First-principles data

Task: estimate the r²SCAN result for Zn4Sr in I4/mmm, tetragonal.
Answer: (ρλ)_max (worst transport axis) 13.9 ×10⁻¹⁶ Ω m²

Q: What does r²SCAN give for RuLa3Ba in Pmmm, orthorhombic?
A: The nearest-neighbour bond length d(La–Ru) is 2.83 Å and the nearest-neighbour bond length d(Ba–La) is 4.21 Å.

Q: What does r²SCAN+U give for Ti3CrLa3O12 in P1, triclinic?
A: The net magnetic moment μ is 0.0 μB/atom.

Task: estimate the r²SCAN result for Th5AsS4 in Immm, orthorhombic.
Answer: density of states at the Fermi level with spin-orbit coupling 0.61 per eV per atom

Q: What does r²SCAN give for InZnNi4 in C2/m, monoclinic?
A: The plasma energy ħω_p is 4.95 eV, the rms electron group velocity at E_F is 4.16 ×10⁵ m/s, the resistivity–mean free path product (ρλ) is 8.82 ×10⁻¹⁶ Ω m², the min. plasma freq. is 4.77 eV, the Drude plasma energy (maximum over directions) is 5.25 eV and the ρλ product along the best axis is 8.08 ×10⁻¹⁶ Ω m².

Task: estimate the r²SCAN+rVV10 result for Dy5Sb3 in P6_3/mcm, hexagonal.
Answer: largest sphere-integrated spin magnetic moment (4f moments omitted) 0.17 μB

Q: What does r²SCAN give for Ga3Pd in Cmcm, orthorhombic?
A: The C44 is 28.8 GPa, the C55 is 70.1 GPa and the C66 is 13.8 GPa.

Q: What does r²SCAN give for NiMo2 in I4/mmm, tetragonal?
A: The absolute value of eQV_zz/h at the nickel nucleus is 6.29 MHz and the highest Ni NQR frequency is 3.15 MHz.